Computed values

[GGA-PBEsol] Ir3Ni in Pmmm, neutral Ni vacancy, 32-atom cell: average DOS within approximately ±0.4 eV of the Fermi level = 1.127 states/eV per atom
[r²SCAN+SOC] Mg2PtPd3 intermetallic in Cmmm, No. 65, (100) facet, 8.0 Å slab: electron work function = 4.33 eV
[r²SCAN] HfMoS2TeSe in Imm2, No. 44: average DOS within approximately ±0.4 eV of the Fermi level = 0.537 states/eV per atom, formation energy referenced to the Imm2 phases of Hf2S2TeSe and Mo2S2TeSe = 102.4 meV atom⁻¹
[HSEsol] HfTiGe4 in C2/m, (110) surface, 5.9 Å film (remark: doubtful: it includes the strain energy of another functional's geometry): surface energy σ = 1.25 J/m^2
[r²SCAN] Ta4NbIr5 intermetallic in P4/mmm, No. 123, (101) facet, 11.3 Å slab: average DOS within approximately ±0.2 eV of the Fermi level = 0.702 states/eV per atom
[rMS-RPBEl] La3P2S in P-3m1, No. 164, P(S)⁰ defect, 54 atoms per supercell: average DOS within approximately ±0.4 eV of the Fermi level = 0.282 states/eV per atom
[HSE] Ti3Ru2Sn3 intermetallic in P-62m, No. 189, (10-10) facet, 6.3 Å slab: computed band gap Eg = 0.00 eV
[HSE06+D3(BJ)] Sb2TeSe2 in C2/m, No. 12: computed band gap Eg = 0.34 eV
[v2-sregTM] tantalum aluminum boride (Ta4AlB10) in P6/mmm, No. 191, Nb(Ta) defect (site 1 of 2), 25% Nb doping: average DOS within approximately ±0.4 eV of the Fermi level = 0.259 states/eV per atom
[r²SCAN+SOC] SrCuGa2Al in I-4m2, (100) surface, 6.3 Å film: electron work function = 3.52 eV
[vdW-DF-C09] SrMgAlSn2 intermetallic in I-4m2, No. 119, N(i)⁰ defect, 45-atom cell, chemical potentials of the pure elements (remark: doubtful: it includes the strain energy of another functional's geometry): formation energy = -0.60 eV
[DFT-LDA] pyrite-type GeN2 in Pa-3, No. 205, Cd(Ge) defect, 1 out of 8 (remark: doubtful: it includes the strain energy of another functional's geometry): ΔE_sub = 3.64 eV
[r²SCAN] YRhPO(100) surface in P4/nmm, No. 129, 3.9 Å slab: ⟨dNN⟩ = 2.179 Å, film thickness (nucleus to nucleus) = 2.543 Å, shortest interatomic distance d_min = 2.142 Å
[r²SCAN] half-Heusler TbPtSb(110) surface, 4.6 Å slab (remark: doubtful: the cell isn't fully relaxed): electron work function = 3.54 eV
[GGA-PBEsol] NiAu2Zn2 intermetallic in C2/m, No. 12, (001) facet, 10.6 Å slab: average DOS within approximately ±0.2 eV of the Fermi level = 0.436 states/eV per atom
[HSEsol] potassium zirconium telluride (KZrTe2), film, in (11-20) orientation,, thickness ≈ 8 Å, indices referred to the ordered cell: computed band gap Eg = 0.00 eV
[rVV10] technetium tribromide in Pmmn, No. 59, V(Br)⁰ defect (site 1 of 4), 32-site supercell, μ_Br at the Br-rich limit: formation energy = 2.61 eV
[DFT-LDA] CsCuCdSeS in C2/m, No. 12: V/N = 26.3 Å^3/atom
[PET-OMat-S (machine-learned potential)] ZrMnGe2 in P4/nmm: VRH shear modulus G = 74.24 GPa, E_Hill = 182.8 GPa, C11 = 185.5 GPa, C12 = 100.9 GPa, C13 = 70.28 GPa, C33 = 171.1 GPa
[OFR2] iron cobalt boride (FeCoB2) in Pmc21, No. 26: average DOS within approximately ±0.4 eV of the Fermi level = 0.574 states/eV per atom, electron spin polarization in an energy window around EF = -42.89 %, largest local magnetic moment (spin contribution) = 1.147 Bohr magnetons
[HSE] L12 TiPd3 in Pm-3m, Sb substituting for Ti, 1 in 8 (remark: doubtful: the average over energy may be far from the value at the Fermi level itself, and can even change the other way): average DOS within approximately ±0.4 eV of the Fermi level = 0.234 states/eV per atom
[r²SCAN] Ti2Pd3 in Cmcm, (110) surface, 4.4 Å film: ⟨dNN⟩ = 2.464 Å, film thickness (nucleus to nucleus) = 3.517 Å, shortest interatomic distance d_min = 2.442 Å
[r²SCAN+rVV10] magnesium manganese iodide (Mg2MnI6) in P-31m, No. 162, two-dimensional (2D) nanosheet, 1-layer slab: largest local magnetic moment (spin contribution) = 4.633 Bohr magnetons
[HISS] mercury zinc telluride (Hg3Zn2Te5) in R3m, No. 160: computed minimum vertical band gap = 0.849 eV, harmonic mean of the directional hole effective masses = 0.147 m0